With r2SCAN shifted to the HSE06 gap, we obtain for monoclinic Y(TeO3)F (P21/m) a refractive index at 589 nm (nearly perpendicular to the bc plane) of 1.69, a refractive index at 589 nm (along b) of 1.81 and a refractive index at 589 nm (at 5° from c) of 1.88.

With r2SCAN shifted to the HSE06 gap, we obtain for orthorhombic Ti3W2O12 (Pbcn) a refractive index at 589 nm (along a) of 2.13, a refractive index at 589 nm (along b) of 2.15 and a refractive index at 589 nm (along c) of 2.15.

With r2SCAN+rVV10 shifted to the HSE06 gap, we obtain for tetragonal Cs5AuPoO2 (P4/mmm) a refractive index at 589 nm (across c) of 1.99 and a refractive index at 589 nm (along c) of 2.14.

With r2SCAN shifted to the HSE06 gap, we obtain for orthorhombic Tb2SnS5 (Pbam) a refractive index at 589 nm (along a) of 3.32, a refractive index at 589 nm (along b) of 3.29 and a refractive index at 589 nm (along c) of 3.10.